monoclinic CoGeSi (space group P21/m); GGA-PBEsol; average distance from the Ge site to its 10 nearest neighbors: 2.645 angstrom